First-principles data

Calculations on interstitial C in diamond cubic silicon (charge -1, spin 1/2, about Cs symmetry, nucleus: Si with 4 Si at 2.36 to 2.44 Å, 5.72 Å from the atom with the most spin) with DD-PBE0 on HSE06 geometries yield a Voronoi spin population of the atom of 0.038 electrons.

With DD-PBE0 on HSE06 geometries, we obtain for interstitial Mo in monoclinic hafnia (charge -1, spin 1/2, about C1 symmetry, nucleus: Hf with 7 O at 2.04 to 2.25 Å, 5.28 Å from the atom with the most spin) a Voronoi spin population of the atom of 0.006 electrons.

With PBEsol on HSE06 geometries, we obtain for Si on C's site next to interstitial H in 4H-SiC in P63mc (4H polytype, charge 0, spin 1/2, on the hexagonal site of C, about Cs symmetry, nucleus: Si with 3 C at 1.87 Å and 1 Si at 2.15 Å, 2.5 Å from the atom with the most spin, mean of 2 alike) (remark: this charge is never the stable one) a Voronoi spin population of the atom of 0.015 electrons.

Calculations on an Al-for-Sn substitution in rutile stannic oxide (charge 0, spin 1/2, about C2v symmetry, nucleus: Sn with 6 O at 2.06 to 2.09 Å, 4.86 Å from the atom with the most spin, mean of 4 alike) with HSE yield a Voronoi spin population of the atom of 0.000 electrons.

With HSE, we obtain for the Ti–H complex (Ti_Si–H_i) in β-silicon nitride (charge -2, spin 1/2, about Cs symmetry, nucleus: Si with 4 N at 1.63 to 1.76 Å, 3.02 Å from the atom with the most spin, mean of 2 alike) a Voronoi spin population of the atom of 0.008 electrons, a net p-electron spin within the atom's projector augmented-wave sphere of 0.002 electrons and a Nd↑ − Nd↓ in the atom's PAW sphere of 0.002 electrons.

Calculations on the Mg–N complex (Mg_Si–N_O) in alpha-quartz silicon dioxide in P3221, no. 154 (charge +1, spin 1, about C1 symmetry, nucleus: Si with 3 O at 1.59 to 1.60 Å and 1 N at 1.93 Å, 1.93 Å from the atom with the most spin) with r2SCAN on HSE06 geometries yield a Voronoi spin population of the atom of 0.033 electrons.

With DD-PBE0 on HSE06 geometries, we obtain for a Cr-for-In substitution in bixbyite indium(III) oxide in Ia-3, no. 206 (charge +1, spin 1, on the In site with 6 O at a mean 2.19 Å, about C2 symmetry, nucleus: Cr with 6 O at 1.90 to 2.12 Å, part of the defect and with the most spin) a Voronoi spin population of the atom of 2.056 electrons.

Calculations on a native O interstitial in alpha-aluminum oxide (charge +2, spin 1, about C1 symmetry, nucleus: Al with 6 O at 1.77 to 1.94 Å, 1.87 Å from the atom with the most spin) with HSE (remark: a lower, rearranged state exists; the ground state is unsure) yield a Voronoi spin population of the atom of -0.001 electrons, a local s-channel spin population (PAW-sphere projection) of -0.002 electrons, a net p-electron spin within the atom's projector augmented-wave sphere of -0.001 electrons and a Nd↑ − Nd↓ in the atom's PAW sphere of 0.002 electrons.

With r2SCAN on HSE06 geometries, we obtain for the C–vacancy complex (C_N–V_N) in wurtzite aluminum nitride (charge +1, spin 1/2, about Cs symmetry, nucleus: Al with 4 N at 1.87 to 1.91 Å, 2.98 Å from the atom with the most spin, mean of 2 alike) a Voronoi spin population of the atom of 0.003 electrons.

Calculations on P on Si's site in HfSiO4 in I41/amd (charge 0, spin 1/2, about C2 symmetry, nucleus: Hf with 8 O at 2.11 to 2.30 Å, 3.01 Å from the atom with the most spin, mean of 2 alike) with r2SCAN on HSE06 geometries (remark: this charge is never the stable one) yield a Voronoi spin population of the atom of 0.007 electrons.

Calculations on a Si vacancy in zinc-blende GeSi in F-43m, no. 216 (an ordered alloy, charge -2, spin 1, about C3v symmetry, nucleus: Ge with 3 Si at 2.41 to 2.44 Å, with the most spin, mean of 3 alike) with r2SCAN on HSE06 geometries (remark: the ground state is unsure) yield a Voronoi spin population of the atom of 0.280 electrons.